Computed values

compound, space group, system, theory, volume [Å³ per atom]
B2AsP, Cm, -, HISS, 12
CuAgGeS2Te, P1, -, r²SCAN, 23
CaCuAl, I4/mmm, -, r²SCAN, 22
BeCd2O3, Imm2, -1.6% biaxial strain in the (001) plane, MS1, 12
InGaS2Se, Cm, +2.25% biaxial strain in the (001) plane, MACE-MPA-0 (machine-learned potential), 27
Ba2MgCu, R3m, -, GGA-PBEsol, 39
SnPb2CGe2, I-4m2, -, optB88-vdW, 27
K3AuC4N4, R3c, -, vdW-DF-cx, 19
PtNiCu2, I4/mmm, -, r²SCAN, 12
PdNiTe4, P2/m, -, r2SCAN+D3(BJ), 23
Cd2Al2Se5, P-3m1, -, HSE06+D3, 25
SrNiTeO6, P312, -, r2SCAN+rVV10, 13
VNi2Zn, P4/mmm, -, r²SCAN, 12
CdY2Ag, P4/mmm, -1.2% biaxial strain in the (001) plane, HSE, 25
RhNi2Mg3, P4/mmm, -, r²SCAN, 14
Rb2AuI, Cmcm, -, r²SCAN, 44